Task: estimate the PBE result for AsTe [Fm3̄m] (+1% biaxial strain in the (111) plane, other dimensions held).
Answer: energy relative to the unstrained cell 1.974 meV/atom and mean in-plane stress, positive in tension 1.247 GPa

Q: What does PBEsol give for NbCo₂Pt [P4/mmm] (+2% uniaxial strain along [110])?
A: The lattice constant a is 3.821 Å, the lattice constant c is 3.551 Å, the density is 13.00 g/cm³, the mean distance to the nearest neighbour is 2.608 Å, the shortest distance from Pt to its first shell of neighbours is 2.608 Å and the longest distance from Pt to its first shell of neighbours is 2.732 Å.

Task: estimate the PBE result for Mg3ZnO4 [Pm-3m] (remark: without LO-TO splitting).
Answer: highest zone-center phonon frequency 506 cm⁻¹

Q: What does LDA give for CoSbO4 [I-4m2]?
A: The density of states within about 0.2 eV of the Fermi level is 0.420 states/eV per atom and the spin polarisation near the Fermi level is -53.81 %.